Computed values

We ran hybrid DFT (HSE06) on the tetragonal Co5CuGa4(110) surface (P4/mmm, tetragonal) (8.0 Å thick) and found that its theoretical band gap is 0.0 eV.
When the (11-20) surface of FeCo3Ni2 (P3m1) (7.4 Å film) is calculated with DFT (r2SCAN), the theoretical band gap is 0.0 eV.
We ran HISS on the orthorhombic EuIrSn2(010) surface (Cmcm, orthorhombic) (11.0 Å thick) and found that its theoretical band gap is 0.0 eV.
When a (110) film of ScAuAg (about 7 Å thick, with Cd for the outermost Ag) is calculated with HISS, the theoretical band gap is 0.0 eV.